Q: What does HSE give for scandium-site tin (Sn_Sc) in AlB2-type scandium diboride (site fraction 1/8)?
A: The substitution energy is 4.9 eV.

Task: estimate the LDA result for the PdNi₃ (112̄0) surface (space group R3̄m, no. 166) (d_slab = 6.4 Å).
Answer: DOS within ~0.2 eV of E_F 1.807 states/eV per atom, spin polarization around the Fermi energy -75.90 % and largest single-site spin moment (m_max) 0.809 μ_B

Task: estimate the HSE result for the InGaSb₂ (110) surface (space group Pmc2₁, no. 26) (d_slab = 11.6 Å) (remark: doubtful: it includes the strain energy of another functional's geometry).
Answer: surface energy σ 0.4 J/m2

Task: estimate the r²SCAN result for the Ti₄InC₂P (112̄0) surface (space group P6̄m2, no. 187) (d_slab = 6.2 Å).
Answer: mean nearest-neighbour distance 2.193 Å, film thickness (nucleus to nucleus) 5.319 Å and smallest interatomic separation 1.975 Å

Q: What does r²SCAN give for the AcTlSe₂ (112̄0) surface (space group R3̄m, no. 166) (d_slab = 11.3 Å)?
A: The calculated bandgap energy is 1.7 eV.

Q: What does r²SCAN give for the Fe₃Co₂Ni₂ (112̄0) surface (space group R3m, no. 160) (d_slab = 6.2 Å)?
A: The mean nearest-neighbour distance is 2.373 Å, the film thickness (nucleus to nucleus) is 5.162 Å and the smallest interatomic separation is 2.269 Å.

Q: What does SevenNet-l3i5 (machine-learned potential) give for In₆Al₂PtO₈ (space group Fm3̄m, no. 225)?
A: The ν (Hill average) is 0.373, the longitudinal acoustic velocity (polycrystalline average) is 5.025 km s⁻¹, the transverse wave speed c_T in a polycrystalline solid is 2.258 km s⁻¹ and the elastic Debye temperature θ_D is 306.6 K.

Q: What does HSEsol give for YB4 (space group P4/mbm)?
A: The DOS within ~0.4 eV of E_F is 0.093 states/eV per atom.

Q: What does EAM (force field) give for the fcc nickel (111) surface (d_slab = 12.0 Å)?
A: The surface energy σ is 1.6 J/m2.
In the lab, Ni (Fm-3m) shows a mean surface energy of 1.94 J/m² (at melting point, in vacuum, zero creep).

Task: estimate the GGA-PBEsol result for the Fe₂PtNi (100) surface (space group I4/mmm, no. 139) (d_slab = 3.6 Å).
Answer: surface energy σ 2.6 J/m2

Task: estimate the TASK result for ScFe5 (space group P6/mmm).
Answer: DOS within ~0.4 eV of E_F 0.695 states/eV per atom, spin polarization around the Fermi energy -59.69 % and largest single-site spin moment (m_max) 2.517 μ_B

Q: What does r2SCAN+SOC give for the Cd₂ZnS₂Te (010) surface (space group Imm2, no. 44) (d_slab = 8.4 Å) (remark: doubtful: it includes the strain energy of another functional's geometry)?
A: The surface energy σ is 0.4 J/m2.

Task: estimate the r2SCAN+rVV10 result for a neutral tellurium vacancy (V_Te) (site 2 of 2) in WMoS₂SeTe (space group P3m1, no. 156) (36 atoms/cell).
Answer: average outward displacement of the defect's nearest neighbors -0.080 Å and displacement d_max of the most displaced host atom 0.096 Å

Q: What does HISS give for Li4CuNCl2 (space group Immm)?
A: The calculated direct band gap is 2.802 eV.

Q: What does OFR2 give for vanadium-site tungsten (W_V) (site 1 of 2) in TaV₃Mo₄ (space group Pmmm, no. 47) (site fraction 1/12) (remark: doubtful: it includes the strain energy of another functional's geometry)?
A: The substitution energy is 0.0 eV.

Task: estimate the HSE result for AlSiO3 (space group P-31m).
Answer: unit-cell parameter a 4.708 Å, lattice parameter c 5.590 Å, calculated density 3.190 g cm⁻³, mean nearest-neighbour distance 1.706 Å and average distance from O to the nearest atom 1.659 Å